Calculated properties

With PBEsol on HSE06 geometries, we obtain for vanadium on the silicon site next to boron on the carbon site in 4H-SiC (space group P6₃mc) (4H polytype, charge -1, spin 1/2, on the quasi-cubic site of C and the quasi-cubic site of Si, about Cs symmetry, nucleus: V with 3 C at 1.97 to 1.98 Å and 1 B at 2.00 Å, part of the defect and with the most spin) (remark: not checked against measurements; a mean over unlike nuclei or directions; sensitive to the k-mesh) a ⁵¹V nuclear quadrupole coupling constant (NQCC) of -4.81 MHz.